Computed values

rhombohedral titanium indium sulfide Ti3InS6 in R-3, (11-20) face, 11.6 Å slab / DFT (PBEsol) / E_vac − E_F 5.29 eV
trigonal Ir2In3 intermetallic in P-3m1, (0001) face, 11.0 Å slab / HISS / E_vac − E_F 4.47 eV
monoclinic niobium sulfide Nb7S12 in C2/m, two-dimensional (2D) nanosheet, 1 ML / rev-vdW-DF2 / E_vac − E_F 6.19 eV
molybdenum vanadium sulfide MoVS4, iodine incorporated on the sulfur sublattice (I_{S}) (next to 2 Mo and 1 V) in a sheet, 1 of 24 replaced / DFT (PBEsol) (remark: doubtful) / E_vac − E_F 5.60 eV
Ru2NiCuAl4 in I4mm, (100) surface, 6.0 Å film / HSE06 hybrid DFT / E_vac − E_F 4.74 eV
orthorhombic niobium palladium silicide NbPdSi in Pnma, (010) face, 7.5 Å slab / r²SCAN+D3(BJ)-ATM / E_vac − E_F 4.39 eV
Pt in Fm-3m, (311) surface, 3.5 Å film / r2SCAN meta-GGA / E_vac − E_F 5.44 eV [experiment: Pt (fcc, Fm-3m): work function 5.65 eV (298 K)]
tetragonal HfZrAg intermetallic in P4/nmm, (100) face, 4.6 Å slab / HSE06 hybrid DFT / E_vac − E_F 3.36 eV
orthorhombic hafnium tungsten titanium oxide HfW2TiO8 in Immm, (001) face, 3.4 Å slab / DFT (PBEsol) / E_vac − E_F 4.72 eV
orthorhombic molybdenum diarsenide in Cmc21, (010) face, 11.7 Å slab / r2SCAN meta-GGA / E_vac − E_F 4.81 eV
tetragonal gadolinium cobalt silicide GdCoSi3 in I4mm, (100) face, 8.1 Å slab / BEEF-vdW / E_vac − E_F 4.38 eV
MgScCuZn in F-43m, (110) surface, 4.5 Å film / v2-sregTM / E_vac − E_F 3.94 eV
Co3Cu intermetallic, (11-20)-oriented film, approximately 7 Å thick, {110} in cubic notation, with silver replacing the outermost copper / AM05 / E_vac − E_F 3.91 eV
tetragonal AcSbOSe2 in P4/nmm, two-dimensional (2D) nanosheet, 2 layers thick / r²SCAN+D3(BJ) / E_vac − E_F 5.14 eV
rhombohedral hafnium zirconium molybdenum carbide HfZr2MoC4 in R3m, (11-20) face, 6.5 Å slab / HSE06 hybrid DFT / E_vac − E_F 3.19 eV
monoclinic thallium iron selenide TlFeSe2 in C2/m, (100) face, 15.4 Å slab / HSE06 hybrid DFT (remark: not the ground state; doubtful) / E_vac − E_F 4.11 eV
monoclinic V4Mo5 intermetallic in C2/m, (110) face, 11.2 Å slab / DFT (PBEsol) / E_vac − E_F 4.10 eV
CsCl-type CaPd, (110) face, 12.3 Å slab / DFT (PBEsol) / E_vac − E_F 3.14 eV
rhombohedral Sc4Rh2AuCu intermetallic in R-3m, (10-10) face, 5.3 Å slab / HSE06 hybrid DFT / E_vac − E_F 3.32 eV
HfTaC2 in P4/nmm, (100) surface, 8.0 Å film / DFT (PBEsol) / E_vac − E_F 3.80 eV
tetragonal Mg5In2Ga intermetallic in I4/mmm, (100) face, 11.1 Å slab / optB88-vdW / E_vac − E_F 3.53 eV
cubic Ba2ZnSn intermetallic in Fm-3m, (110) face, 11.6 Å slab / sX-LDA / E_vac − E_F 2.74 eV
Hf5RuRh4 intermetallic, (110)-oriented film, thickness ~9 Å, Cu replacing the outermost Rh atoms / SOGGA / E_vac − E_F 3.96 eV
orthorhombic barium indium germanide Ba3In2Ge2 in Immm, (100) face, 6.7 Å slab / DFT (PBEsol) / E_vac − E_F 2.84 eV